1. am-InGaZnO4 with a surface OH concentration of 6.9 per nm², C atom (in C5H8InO3; bonded to H and 2 C) of the adsorbed product of the step O-In(acac)2* + H2O → O-In(OH)(acac)* + Hacac (earlier: In(acac)3 binds at O-H and loses acac as Hacac), coverage 0.86 per nm²: r2SCAN ΔSCF on r2SCAN+rVV10 geometries (remark: its lab check passed, but had no case like this; one small patch, and a learned potential made the glass; the surface is metastable, as it has a lower form; the product may have lower forms) C 1s XPS peak position on a binding-energy scale zeroed at the adsorbate-free surface's vacuum level and calibrated with one measured line 288.86 eV
2. alpha-quartz SiO2 (P3_221), Al_Si-Cu_i associate, charge -1, spin 1/2, about C2 symmetry: HSE06 (remark: this charge is never the stable one) net unpaired spin on all aluminum atoms combined 0.00 electrons, net unpaired spin on all copper atoms combined 0.32 electrons, net unpaired spin on all oxygen atoms combined 0.44 electrons, net unpaired spin on all silicon atoms combined 0.24 electrons
3. clean Ru(0001) surface, surface Ru atom (bonded to 9 Ru, and to Ta of the adsorbate; level with the adsorbate-free surface's top heavy atom) beside intact adsorbed TaF5, coverage 0.99 per nm²: RPBE ΔSCF on r2SCAN+rVV10 geometries (remark: its lab check passed, but had no case like this) Fermi-referenced Ru 3d5/2 XPS binding energy calibrated to a single measured peak 279.50 eV, ΔBE(Ru 3d5/2) vs. the substrate peak -0.50 eV
4. amorphous HfO2 film surface with an areal OH density of 6.7/nm², methanethiol adsorbed, 1.19 nm² cell: HSE06-D3(BJ)//r2SCAN+rVV10 (remark: not checked against measurements; one patch of a glass that a learned potential made) adsorption energy for molecular (undissociated) adsorption, negative if favorable -0.95 eV